First-principles data

According to DFT-r2SCAN, an O vacancy in an W(110)-electrode stack of (010) m-HfO2 holding 5.6 more O per nm² (mixed Hf/W site (2 Hf, 2 W), 1.8 Å from the electrode's outermost plane at interface 1, 9.4×10¹³ cm⁻²) (remark: one site in one model; includes a wider rearrangement of the stack; not checked against measurements) has a formation energy at the Fermi energy of the electrode, using the O2 molecule as the chemical potential reference of 4.79 eV, an O scavenging energy with the electrode interior taking up this site's O interstitially (negative = energy gain) of 4.96 eV and an E(O moved to nearer interface) − E(O at this site) of 0.73 eV. At the LAK level, an extra F atom at an interstitial site in a stack of amorphous HfO2 between Ti3AlC(001) electrodes (N = 7.2×10¹³ cm⁻², 1.7 Å from the electrode's outermost plane at interface 1) (remark: one site in one model; far spins add noise; not checked against measurements) shows a formation energy at the Fermi energy of the electrode, using the F2 molecule as the chemical potential reference of -4.55 eV. At the LAK level, oxygen vacancy in TaN(001)/a-HfO2/TaN(001) stack with 4.8 extra O atoms per nm² (mixed Hf/Ta site (2 Hf, 1 Ta), 2.0 Å from the electrode's outermost plane at interface 1, 8.0×10¹³ cm⁻²) (remark: one site in one model; includes another atom's leaving its site; only metastable here; not checked against measurements) shows a formation energy at the Fermi energy of the electrode, using the O2 molecule as the chemical potential reference of 4.35 eV, a scavenging energy for moving this site's O into an existing N vacancy in the electrode (negative = favourable) of 2.71 eV and an E(O moved to nearer interface) − E(O at this site) of 0.97 eV. At the DFT-HSE06 level, an O vacancy in a stack of orthorhombic Hf0.5Zr0.5O2 between W(001) electrodes (9.0 Å from the surface atomic plane of the electrode at interface 2, on an orthorhombic Hf0.5Zr0.5O2 site coordinated to 1 Hf and 2 Zr, areal concentration 7.5×10¹³ cm⁻²) (remark: one site in one model; a lone defect's would differ; not checked against measurements) shows a formation energy at the Fermi energy of the electrode, using the O2 molecule as the chemical potential reference of 6.33 eV, an O scavenging energy with the electrode interior taking up this site's O interstitially (negative = energy gain) of 6.37 eV and an E(O moved to nearer interface) − E(O at this site) of 1.59 eV.